Computed values

Task: estimate the HSE06 result for a vacancy–Ga defect pair (VZn–GaZn) in ZnGaInO4 (P2/m, no. 10) (Ga and Zn ordered in rows, charge 0, spin 1/2, about Cs symmetry, nucleus: Ga with 5 O at 1.86 to 2.15 Å, 4.47 Å from the atom with the most spin, mean of 2 alike) (remark: this charge is never the stable one; the isotropic part lacks core polarization).
Answer: gallium-69 contact hyperfine constant -6.79 MHz and b(⁶⁹Ga) (axial hf term, A∥ = a + 2b) 0.42 MHz

Task: estimate the HSE06 result for a H–vacancy defect pair (H_i–V_N) in alpha-GaN (charge +1, spin 1/2, about Cs symmetry, nucleus: Ga with 3 N at 1.91 to 1.95 Å, with the most spin, mean of 2 alike) (remark: this charge is never the stable one; the isotropic part lacks core polarization).
Answer: gallium-69 contact hyperfine constant 764 MHz and b(⁶⁹Ga) (axial hf term, A∥ = a + 2b) 53.2 MHz